DFT results

With PBE0-D3(BJ), we obtain for gaseous TaF4(NMe2) a shortest center-to-ligand Ta-F distance of 1.869 angstrom, a longest tantalum-fluorine distance from centre to ligand of 1.881 angstrom, a r(Ta-N) between the central atom and the ligand of 1.937 angstrom, a central Ta atomic charge from intrinsic atomic orbitals of 2.10 e and a q_Bader(Ta), central atom of 3.11 e. Calculations on the chlorine-on-oxygen substitutional defect in InGaZnO4 (amorphous, low density, 4.75 g/cm³) (original local environment of the O site: 1 Ga at 1.88 Å, 1 Zn at 2.01 Å, 2 In at 2.26 and 2.45 Å) with HSE06 (relaxed in HSE06) (remark: a learned potential made the glass; not checked against measurements; one site in one model) yield a transition level ε(+1/-1) measured down from the CBM of 0.12 eV. Calculations on substitutional Ti on the W site in freestanding 2H-WSe2 monolayer with HSE (remark: such sites, shapes and spins missed their lab check) yield a separation between the Ti atom and its closest neighbour, Se, for q = +1 of 2.54 angstrom, a Q_B(Ti) at q = +1 of 1.61 e, a separation between the Ti atom and its closest neighbour, Se, for q = 0 of 2.52 angstrom, a Q_B(Ti) at q = 0 of 1.60 e, a μ_spin, net, at charge -1 of 1 μB and a separation between the Ti atom and its closest neighbour, Se, for q = -1 of 2.49 angstrom. Calculations on the reaction O-H* + Hf(NMe2)4 → O-Hf(NMe2)3* + HNMe2 (Hf(NMe2)4 = tetrakis(dimethylamido)hafnium) at a full inhibitor layer of butyl(dimethylamino)dimethylsilane (bound by SiMe2(nBu)(NMe2) + H* → SiC6H15* + C2H7N; 2.1 per nm²), less one molecule per cell, on a-SiO2 slab with 4.1 surface OH per nm² (1.45 nm² supercell, gas pressure 10 Pa) with transition-state theory on r2SCAN+rVV10 (remark: not checked against measurements; one patch of a glass that a learned potential made; the slab has a lower form; with estimated vibrations) yield a −k_B d ln k_des/d(1/T) of the gaseous product at 250 °C of 0.40 eV, a log10 of the attempt frequency for desorption of the volatile product in s⁻¹ at 250 °C of 16.8 and a log10 of the first-order rate constant for desorption of the gaseous product in s⁻¹ at 250 °C of 13.0. With ωB97M-V//ωB97X-D3(BJ), we obtain for the gas-phase dissociative electron attachment e⁻ + SnH2Cl2 → SnHCl2 + H⁻ (remark: not checked against measurements) a 0 K thermochemical threshold energy of 2.27 eV. With r2SCAN+rVV10, we obtain for initially clean Ge(100)-p(2×2) with buckled dimers after adsorption of 12.5 Br atoms per nm² (cell area 1.28 nm²) (remark: a rebuilt layer, which a real surface needn't reach; from a provisional projection) a ⟨ICOHP⟩ of intact Ge–Ge back bonds, before modification, surface Ge sites taking up 1 added Br of -4.83 eV and a post-modification mean ICOHP of surviving Ge-Ge back bonds at surface Ge bonded to 1 added Br of -5.04 eV. Calculations on a free-standing (101) film of 8 cation layers cut from polar orthorhombic (Pca21) HfO2 (polar axis c, with 1 × (NH2⁻ added on the positive face and H⁺ added on the negative face) per 36 Å² cell) with HSE06 on r2SCAN+rVV10 geometries (remark: not checked against measurements; sensitive to the arrangement of H; the k-mesh can miss a band edge) yield a surface ionization energy at the positive end of the polarization of 6.90 eV, an ionisation potential at the negatively polarised face of 6.46 eV, an electron affinity (positive polarization face) of 1.87 eV, an electron affinity (EA) on the face with negative polarisation charge of 1.44 eV and a computed band gap (counting any surface states) of 5.03 eV. With CCSD(T) with measured sublimation enthalpies, we obtain for the reaction Ru(CH2CHCHCH2)(CO)3(g) + 11/2 O2(g) → Ru(s) + 7 CO2(g) + 3 H2(g) a heat of reaction at 298 K (ΔH) of -24.47 eV. With optB88-vdW//r2SCAN+rVV10, we obtain for the reaction HfCp(NMe2)3 → Hf(C5H5)(NMe2)2* + NMe2* (HfCp(NMe2)3 = (cyclopentadienyl)tris(dimethylamido)hafnium) at a full inhibitor layer of butanethiol (bound by BuSH → C4H9S* + ½ H2; 6.1 per nm²) on Cu(111) (clean surface) (supercell area of 1.48 nm²) (remark: not checked against measurements; a surface atom is drawn up, over an unknown barrier; from a constrained structure, not a true saddle; includes a rearrangement of the surface; the inhibitors move aside, over an unknown barrier) an energy of the transition state with respect to the separated reactants of 1.70 eV, an activation barrier from the adsorbed state of 2.42 eV and a ΔE_TS, inhibited minus uninhibited surface, each at its best site of 2.10 eV. With ωB97M-V//r2SCAN+rVV10, we obtain for the reaction In* + ZrCl4(g) → [1 Zr in In's place, with 1 Cl adsorbed]* + InCl3(g) at a top In atom (originally bonded to 5 O) on (111)-oriented bixbyite In2O3 with a clean surface (cell area 1.78 nm²) (remark: not checked against measurements) a conversion reaction energy of -2.39 eV. With r2SCAN + harmonic transition-state theory, we obtain for a Si dangling bond with threefold C back-bonding near the nitrided SiO2/4H-SiC interfaces on the polar c-plane faces (0.7 Å into the 4H-SiC from interface 1, the Si face, (0001), of 4H-SiC against nitrided SiO2, total charge 0, reaction: Si-H → bare Si + H in a nearby bond) (remark: one path at one site in one model; the bonds that change differ from those named; only H's modes are counted, with one too many at the saddle; no tunnelling; the same calculation in HSE06 missed its lab check) a k_f,H/k_f,D at 125 °C of 0.7, a k_f,H/k_f,D at 400 °C of 0.8, a kinetic isotope effect on the reverse rate constant, k_H/k_D, at 125 °C of 1.0 and a kinetic isotope effect on the reverse rate constant, k_H/k_D, at 400 °C of 1.0. With ωB97M-V/SMD//B3LYP-D4, we obtain for the aqueous cleavage of the Si-O bond of Si(OH)2-O in the ring Si(OH)2O(Si(OH)2O)2 (a cluster model of strained SiO2) by HF (associative pathway, 3 additional explicit waters, etchant concentration 1 mol/L) (remark: this method missed its lab check; the change with temperature is unreliable) a Gibbs free energy barrier at 80 °C (largest rise from the reactants or any preceding minimum) of 58.5 kJ mol⁻¹ and a log10(k_Eyring/s⁻¹) per bond at 80 °C with 1 mol/L etchant of 4.2. With HSE, we obtain for polar o-Hf0.5Zr0.5O2 with 3.12% of the cations replaced by Be and 1.56% of the O sites left vacant as compensation (zero stress, one Zr16Hf15BeO63 special quasirandom structure (SQS)) (remark: not checked against measurements) an average high-frequency dielectric constant ε_∞ of 4.47. Calculations on a w-AlN(0001) capacitor with NiO2-terminated LaNiO3(001) electrodes under short-circuit boundary conditions (8 cation planes thick, cubic perovskite LaNiO3 strained to fit the film, single domain) with RPBE on r2SCAN+rVV10 geometries (remark: not checked against measurements; an electrode reconstructed; an interface reacted; sensitive to spin) yield a normal component of the electric field within the film (negative if directed against the polarisation) of 0.9 MV/cm. With r2SCAN on HSE06 geometries, we obtain for H_i–Si_Al in corundum (alumina) (charge +1, spin 1/2, about C1 symmetry, nucleus: O with 1 Si at 1.84 Å, 3 Al at 1.91 to 2.01 Å and 1 H at 2.06 Å, 2.06 Å from the atom with the most spin) (remark: this charge is never the stable one; in a test radical the isotropic part was over 25% off the all-electron value) an isotropic hyperfine interaction with the oxygen-17 nucleus of -44.8 MHz and a ¹⁷O anisotropic HFCC A_aniso (A∥ = A_iso + 2A_aniso) of -7.97 MHz. With RPBE//rev-vdW-DF2, we obtain for the reaction NH2* → NH* + H* on Ir(211) precovered with 9.1 NH per nm² (1.09 nm² cell) (remark: the layer rearranges into a higher form than its reference, and a lower one may exist) an activation energy (E_a) relative to the adsorbed reactant state of 1.30 eV, an E_a,rev (from separately adsorbed products) of 0.66 eV and a ΔE_a,app (covered − clean), with gas-phase reference states of 1.13 eV. Calculations on the reaction Al(Me-amd)Cl2* → Al(Me-amd)Cl* + Cl* on Al-terminated θ-CuAl2(001) (Me-amd: N,N'-dimethylacetamidinate) with rev-vdW-DF2 (remark: this method puts whole depositions too far uphill) yield an energy change of the surface reaction, each species adsorbed on its own of 0.00 eV. Calculations on Se_N in β-silicon nitride (charge +1, on the N site with 3 Si at 1.73 to 1.74 Å, atom: N with 4 Si at 1.81 to 2.13 Å, 4.4 Å from the defect) with HSE06 ΔSCF on r2SCAN geometries (remark: such values missed their lab check) yield a nitrogen 1s core-electron binding energy minus its value at the same site in the defect-free lattice of 1.39 eV and a N 1s binding energy minus its site-averaged value in the defect-free lattice of 1.49 eV. Calculations on gaseous RhF2(NH2) (name: amidodifluororhodium) with ωB97M-V//ωB97X-D3(BJ) (remark: a ground state's spin is unsure) yield an energy change on structural relaxation of the cation after vertical ionization of -0.34 eV and an energy change on structural relaxation of the anion after vertical electron attachment of -0.47 eV. With r2SCAN + harmonic transition-state theory, we obtain for a near-interface N dangling bond back-bonded to two Si and one Ga for Si3N4 on polar GaN faces (1.4 Å into the amorphous Si3N4 from interface 1, the Ga face, (0001), of GaN against Si3N4, total charge 0, reaction: N• + H2 → N-H + H) (remark: one path at one site in one model; only H's modes are counted; no tunnelling; not checked against measurements) a k_f,H/k_f,D at 125 °C of 3.5, a k_f,H/k_f,D at 400 °C of 2.5, a kinetic isotope effect on the reverse rate constant, k_H/k_D, at 125 °C of 2.5 and a kinetic isotope effect on the reverse rate constant, k_H/k_D, at 400 °C of 2.0. Calculations on gaseous GaMe2I with PBE0-D3(BJ) yield a molecular dipole of 2.90 D, a highest occupied molecular orbital (HOMO) energy of -7.10 eV, a computed HOMO-LUMO energy gap of 5.97 eV, a zero-point correction of 189.7 kJ mol⁻¹, a standard molar entropy at 298 K of 374 J/(mol K) and a harmonic wavenumber of the most intense infrared absorption of 784 cm⁻¹. Calculations on the appearance of F⁺ from gaseous MoF2Cl3 under electron impact (co-products: MoFCl3 + 2 e⁻) with B2GP-PLYP-D3(BJ)//ωB97X-D3(BJ) (remark: not checked against measurements) yield a 0 K thermochemical threshold energy of 20.92 eV. Calculations on the gas-phase ligand exchange via proton transfer TiCl4 + (CH3)2NNH2 → Ti(CH3N(CH3)NH)Cl3 + HCl with CCSD(T)//ωB97X-D3(BJ) (remark: the same calculation in ωB97M-V missed its lab check on activation energies; its basis overbinds saddles with such heavy atoms, so the barrier is probably too low) yield an activation enthalpy at 298 K relative to the separated reactants on the singlet surface of 8.6 kJ mol⁻¹. With r2SCAN-D4/SMD//B3LYP-D4 with no outer waters, we obtain for the binding of the C6H5O⁻ anion to [Co(H2O)6]²⁺ yielding [Co(C6H5O)(H2O)5]⁺ + H2O in water (ligand, in any protonation state: phenolate) (remark: the same calculation in ωB97M-V/SMD missed its lab check; the method's mean absolute error on like measurements is 8.8 log units) a lg K for complex formation at 25 °C of 9.5.